substitutional N at the O site in low-density amorphous InGaZnO4 (ρ = 4.75 g/cm³), O position, pre-defect bond distances (Å): 1.88 (Ga), 2.01 (Zn), 2.26 (In), 2.45 (In) | HISS (remark: a learned potential made the glass; not checked against measurements, and a related check on crystals missed; a single hole may be bound too weakly; one site in one model) | transition level ε(+1/0) measured down from the CBM: 0.79 eV | transition level ε(0/-1) measured down from the CBM: 1.20 eV | transition level ε(+1/0) measured from the VBM: 2.62 eV | transition level ε(0/-1) measured from the VBM: 2.20 eV